Calculated properties

| compound | symmetry | method | result |
|---|---|---|---|
| Ca2Pd6P | Fm-3m | PBEsol | ρ_calc 8.18 g/cm3; electronic DOS g(EF) 0.67 per eV per atom |
| Y2GaP | Cmcm, no. 63 | r2SCAN | ρ_calc 4.90 g/cm3; energy above the convex hull of competing phases 12 meV atom⁻¹; crystal binding energy relative to isolated atoms 4.92 eV per atom; electronic DOS g(EF) 0.41 per eV per atom |